DFT results

When BaCoF4 in Cmc2_1 (double counting: following, kelvin: 600) is calculated with PBEsol+DMFT at 600 K, paramagnetic, the paramagnet's largest lasting local moment along one axis by DMFT is 2.9 μB and the largest instantaneous local moment along one axis by DMFT is 2.94 μB.
When SrSn3Te4 in P4/mmm is calculated with HSE06 hybrid DFT, the calculated least direct gap is 0.53 eV.
When AuAsSe in P2_1/c is calculated with r2SCAN+rVV10, the density is 8.13 g/cm³, the energy above competing phases is -10 meV/atom and the cohesive energy is 3.28 eV/atom.
When Be2CrF7 in P6_3/mmc is calculated with r2SCAN+U, the magnetic moment is 0.00 μB per atom.
We ran HSE06 hybrid DFT on beta-tridymite SiO2 in P63/mmc and found that its magnetic moment is 0.00 μB per atom.
We ran DFT (PBE) on WAl2 in Cmcm and found that its volume is 15.3 Å³ per atom.
When MnZnSb in P2_1/m is calculated with r2SCAN meta-GGA, the formation energy is -0.13 eV per atom.
When Mg2RhAu in Fm-3m is calculated with r2SCAN meta-GGA, the magnetic moment is 0.00 μB per atom.
When CaFe4Au3O12 in Im-3 is calculated with r2SCAN meta-GGA, the magnetic moment is 0.00 μB per atom.
When LaAuSn in F-43m is calculated with DFT (PBE), the density is 8.81 g/cm³, the energy above competing phases is -81 meV/atom and the cohesive energy is 4.35 eV/atom.
When Al2(BO3)F3 in R32 is calculated with HSE06 hybrid DFT, the calculated band gap is 9.02 eV.
When RbNi2P2 in C2/c is calculated with r2SCAN+rVV10, the formation energy is -0.58 eV per atom.
We ran a learned potential, which relaxed it where DFT didn't on LaTi2Fe2O in P4/mmm and found that its volume, as a learned potential alone relaxes it is 15.26 Å³ per atom, its formation energy, as a learned potential alone relaxes it is -0.864 eV per atom and its energy above rivals, as a learned potential alone relaxes it is 384 meV per atom.
We ran r2SCAN meta-GGA on LiOs2P2 in I4/mmm and found that its bulk modulus is 168 GPa, its shear modulus is 72 GPa and its Young's modulus is 189 GPa.
We ran HSE06, changed by as much as spin-orbit coupling changes PBE's on Cs3Ag3Bi2 in R-3m (gap: HSE06, wavelength: 589, thickness: 500) and found that its calculated band gap with spin-orbit coupling is 1.39 eV.
We ran DFT (PBEsol) on PmMgAg2 in Fm-3m and found that its volume is 21.4 Å³ per atom.
We ran r2SCAN+rVV10 on Ba2BiTe in I4_1/amd and found that its formation energy is -1.39 eV per atom.
We ran r2SCAN+U+rVV10 on K2VBr4F2 in I4/mmm and found that its volume is 25.8 Å³ per atom.
When MnCo2H3 in Cmmm is calculated with r2SCAN meta-GGA, the largest atomic moment is 2.88 μB, the magnetisation is 1.76 T, the size of the spin polarisation at Fermi level is 22 % and the lead of parallel spins over the best other order is 52 meV per magnetic atom.
When Li2CuPO4 in I-42m is calculated with r2SCANh, the calculated least direct gap is 3.22 eV, the density is 3.60 g/cm³ and the energy above competing phases is 52 meV/atom.
When Ni2O(CN2) in P-6m2 is calculated with r2SCAN+rVV10, the largest altermagnetic splitting is 0.27 eV, the mean altermagnetic splitting is 0.039 eV and the lead of the best altermagnetic order over the best other is 33.1 meV per magnetic atom.
We ran DFT (PBE) on platinum monoboride (PtB) in I4/mmm and found that its magnetic moment is 0.00 μB per atom.
We ran r2SCAN meta-GGA on VOF2·H2O in Pc (bands: r2scan) and found that its width of the frontier d band is 0.79 eV, its strongest hopping in the frontier d bands is 0.105 eV, its dimensions in which the strong hoppings join the ions is 2 and its spread of the frontier d orbitals' levels is 0.00 eV.
We ran r2SCAN+rVV10 on Bi2FeTe4 in R-3m and found that its volume is 31.3 Å³ per atom.
We ran r2SCAN meta-GGA on KFe3VO7 in P3 and found that its formation energy is -1.98 eV per atom.
When Rb2TlScBr6 in Fm-3m is calculated with HSE06 hybrid DFT, the calculated band gap is 3.85 eV.
We ran r2SCAN+rVV10 on Te6ICl2 in Cm and found that its density is 5.18 g/cm³, its energy above competing phases is 43 meV/atom and its cohesive energy is 2.34 eV/atom.
We ran r2SCAN+rVV10 on delafossite CuRhO2 and found that its density is 7.12 g/cm³, its energy above competing phases is -27 meV/atom and its cohesive energy is 4.74 eV/atom.
We ran r2SCAN+rVV10 on Mg2P2Se6 in R-3 and found that its formation energy is -0.73 eV per atom.
When Cs3Au4Tl in Pmmn is calculated with r2SCAN meta-GGA, the volume is 37.6 Å³ per atom.
When CrSb3O6 in R3c is calculated with r2SCAN+U, the volume is 16.3 Å³ per atom.
We ran DFT (PBE) on argentic fluoride (AgF2) in Pbca and found that its magnetic moment is 0.00 μB per atom.